Simulation summary

Calculations on a (010)-oriented surface of lithium zinc germanate (Li2ZnGeO4) in No. 12 (4.4 Å film) with rigid-ion Morse (force field) yield a surface energy of 1.93 J/m². With PBEsol, we obtain for B2 OsTi(110) (6.5 Å film) a density of states within about 0.2 eV of the Fermi level of 0.845 states/eV per atom.